Calculations on NiCoGeO4 (Imma) with r2SCAN+U yield a C11 of 314 GPa, a C12 of 134 GPa, a C13 of 149 GPa, a C22 of 321 GPa, a C23 of 156 GPa and a C33 of 301 GPa. Calculations on Ge4 Hf2 Ni4 Sc1 (Immm) with r²SCAN yield a C11 of 289 GPa, a C12 of 108 GPa, a C13 of 96.6 GPa, a C22 of 258 GPa, a C23 of 89.5 GPa and a C33 of 313 GPa.